DFT results

Compound	Symmetry	Theory	Lowest zone-center optical phonon frequency (negative if imaginary) [1/cm]
Ti5C3P2	R-3m	PET-OMAD-S (machine-learned potential)	138.9
orthorhombic CaLa$_3$Se$_4$ (calcium lanthanum selenide)	#65	r2SCAN	53.69